First-principles data

Pd3CuGa (space group Cmcm)
functional: DFT-r2SCAN
imaginary part of the interband dielectric function at 3 eV: 9.5
imaginary part of the interband dielectric function at 5 eV: 5.6

BiPtSe (space group P3m1)
functional: DFT-r2SCAN
imaginary part of the interband dielectric function at 3 eV: 13
imaginary part of the interband dielectric function at 5 eV: 7.4